According to HLE16, MgCdSi2As4 (I-4, no. 82) has a calculated band gap E_g of 1.3 eV. According to DFT-PBEsol, BaRaSe2 (Pmmm, no. 47) (3/3 SL) has a K_0 of 39 GPa.